bare ruthenium(0001), NH3 adsorbed on a full inhibitor layer of bis(dimethylamino)dimethylsilane (bound by SiMe2(NMe2)2 → SiC6H17N2* + ½ H2; 1.9 per nm²), 1.57 nm² cell, gas at 10 Pa
functional: transition-state theory on optB88-vdW//r2SCAN+rVV10
remark: r2SCAN+rVV10 missed its lab check on layers' densities and losses; the reference surface relaxed to a lower form
log10 of the fractional coverage of physisorbed or chemisorbed intact molecules in equilibrium with the gas at 250 °C, not counting reactions: -8.3